Q: What does PBEsol give for the (100) surface of mercury(II) selenide (HgSe) [Pmn2_1] (film 3.9 angstroms in thickness)?
A: The specific surface energy is 0.06 J/m2.

Task: estimate the PBEsol result for an Au_Ti center in L12 TiPt3 (substituted fraction x = 1/8) (remark: doubtful).
Answer: electronic density of states near the Fermi level (within about 0.4 eV) 0.479 states/eV per atom

Q: What does r2SCAN+rVV10 give for Fr2NaAlCl6 [Fm-3m] (remark: doubtful)?
A: The directionally averaged hole effective mass (harmonic mean) is 2.091 m_0.

Task: estimate the optB86b-vdW result for a freestanding sheet of MgPSe3 [R-3] (2 ML).
Answer: ionization potential 6.06 eV

Task: estimate the r2SCAN result for a La_Ta center in MAX-phase Ta2GaC (substituted fraction x = 1/16).
Answer: a-axis lattice constant 3.150 Å, lattice parameter c 13.68 Å, ⟨d⟩ from the doped site to its 3 NNs 2.520 Å and change in average atomic volume 3.704 %

Task: estimate the LDA result for a (100)-oriented CdHg2STe2 surface [Cmc2_1] (film 13.3 angstroms in thickness).
Answer: electron affinity (EA) 4.64 eV

Q: What does r2SCAN give for Ni3Te2Se4 [C2/m]?
A: The a-axis lattice constant is 18.82 Å, the unit cell dimension b is 3.696 Å, the lattice parameter c is 4.993 Å, the density is 7.144 g/cm3, the mean NN distance is 2.443 Å and the conventional unit-cell parameter β is 90.10 deg.

Q: What does AM05 give for a (100)-oriented MoNi8 surface [I4/mmm] (film 7.4 angstroms in thickness)?
A: The magnetization M is 0.24 μB per atom.

Task: estimate the r2SCAN result for the (100) surface of Fe2PtNi [I4/mmm] (7.3 Å film).
Answer: specific surface energy 2.42 J/m2

Q: What does r2SCAN give for a v_P^{0} center in RbTaP2O8 [C2/m] (calculated in a cell of 36 atoms)?
A: The total magnetic moment per cell is 3 μB and the largest single-site spin moment (m_max) is 0.655 μB.

Task: estimate the r2SCAN+rVV10 result for LaRuGe3 [I4mm].
Answer: electronic density of states near the Fermi level (within about 0.4 eV) 0.371 states/eV per atom

Task: estimate the LDA result for the (100) surface of AgIn5Sb [I4mm] (6.6 Å film) (remark: doubtful: it includes the strain energy of another functional's geometry).
Answer: specific surface energy 0.52 J/m2